Within hybrid DFT (HSE06), α-Fe2O3 [R-3c] (at 5 GPa) (remark: doubtful: the result may owe much to the strain of another method's geometry) is found to have a magnetization M of 0.40 μB per atom. Measurements on Fe2O3 (α (hematite), R-3c) at ambient pressure find a saturation moment per atom of 0.002 μB (in a saturating field, along perpendicular to [111], weak ferromagnetic moment of canted antiferromagnet).

Within DFT (r2SCAN), In4Au [I41/a, tetragonal] (keeping the AuSn4 lattice) is found to have an average nearest-neighbor distance of 2.891 Å and a ⟨dNN⟩ (In site, 11-fold coordination) of 3.336 Å.